novgorodovaite (CaCH2O3Cl), +1% biaxial strain in the (001) plane by PBE => strain-induced change in total energy 0.694 meV atom⁻¹, ⟨σ∥⟩ (tension positive) 1.157 GPa
orthorhombic AuFeSe2 (Amm2, orthorhombic) by HSE06 => max. atomic spin moment ms 3.294 μB
alpha-quartz SiO2 (P3221) by LDA => G_VRH 34.33 GPa, E_VRH 83.64 GPa, single-crystal elastic constant C11 73.97 GPa, single-crystal elastic constant C12 30.49 GPa, single-crystal elastic constant C13 26.98 GPa [measured: shear modulus = 45 GPa (quartz), Young's modulus = 76 GPa (quartz, single crystal, whisker, tensile along whisker axis), C11 = 86.8 GPa (α quartz, single crystal), C12 = 6.87 GPa (quartz, single crystal), C13 = 11.9 GPa (α quartz, single crystal)]
hexagonal ordered Na0.5Li0.5S (P63/mmc, hexagonal) by LDA (remark: doubtful) => total (electronic + ionic) dielectric constant 8.4
In2Si3O9 (P63/mcm) by MACE-MPA-0 (machine-learned potential) => bulk modulus 132 GPa
half-Heusler TaFeSb (F-43m) by MACE-MPA-0+D3(BJ) (machine-learned potential) => atomic volume 16.8 Å³ per atom
trigonal HfSeTe (P3m1, trigonal), at 2 GPa by PBE => computed band gap 0.00 eV
CoBi2O6 (P42/mnm), on the lattice of CoSb2O6 by PBEsol => mean nearest-neighbor separation 1.896 Å, average of the 6 shortest interatomic distances from the Bi site 2.116 Å